{"formula": "Ag₆OsCl₁₂", "sg": "R3̄", "xc": "r2SCAN+rVV10", "bulk elastic modulus [GPa]": 36}
{"formula": "Li₂SrAl₂Ge₂", "sg": "R3̄m", "xc": "r2SCAN meta-GGA", "bulk elastic modulus [GPa]": 53}
{"formula": "ScTiO", "sg": "Imma", "xc": "r2SCAN meta-GGA", "bulk elastic modulus [GPa]": 141}
{"formula": "HgGa2O4", "sg": "Fd-3m", "xc": "r2SCAN meta-GGA", "bulk elastic modulus [GPa]": 176}
{"formula": "MoAlGe", "sg": "Fdd2", "xc": "r2SCAN meta-GGA", "bulk elastic modulus [GPa]": 175}
{"formula": "Cs2TlMoF6", "sg": "Fm-3m", "xc": "r2SCAN+U", "bulk elastic modulus [GPa]": 39}
{"formula": "CaAu₂Si₂", "sg": "I4/mmm", "xc": "r2SCAN meta-GGA", "bulk elastic modulus [GPa]": 105}
{"formula": "La₅Sn₃", "sg": "P6₃/mcm", "xc": "r2SCAN+rVV10", "bulk elastic modulus [GPa]": 50}